First-principles data

Ba2Si [Cmcm] was studied in PBE, where its magnetic moment equals 0.0 Bohr magnetons per atom. Within r²SCAN, Nd4Ni2PbSb3 [R3m] (remark: 4f levels left out) is found to have a theoretical bandgap of 0.0 eV.